crystal; symmetry; case; functional; remark; result
monoclinic ZrO2; #14; O-site vacancy paired with Ga replacing Zr, most stable geometry for each charge state; HSE06; "the supercell may bias an open shell's anisotropy; not checked against measurements"; "change in formation energy at a hydrostatic volume change of -1.5% (charge +2, Fermi level at the valence band top) -49 meV; change in formation energy at a hydrostatic volume change of +1.5% (charge +2, Fermi level at the valence band top) 5 meV; change in formation energy at -2% biaxial strain in the (001) plane (charge +2, Fermi level at the valence band top) -320 meV; change in formation energy at +2% biaxial strain in the (001) plane (charge +2, Fermi level at the valence band top) 18 meV; change in formation energy at -1% strain under uniaxial stress along [100] (charge +2, Fermi level at the valence band top) -46 meV; change in formation energy at +1% strain under uniaxial stress along [100] (charge +2, Fermi level at the valence band top) 37 meV"
C; Fd-3m; Al on C's site next to Sn on C's site, in its lowest form at each charge; HSE06; -; "change in formation energy at a hydrostatic volume change of -1.5% (charge 0) 1055 meV; change in formation energy at a hydrostatic volume change of +1.5% (charge 0) -1032 meV; change in formation energy at -2% biaxial strain in the (001) plane in the most favourable orientation (charge 0) 2268 meV; change in formation energy at +2% biaxial strain in the (001) plane in the most favourable orientation (charge 0) -2536 meV; change in formation energy at -1% strain under uniaxial stress along [110] in the most favourable orientation (charge 0) 442 meV; change in formation energy at +1% strain under uniaxial stress along [110] in the most favourable orientation (charge 0) -661 meV"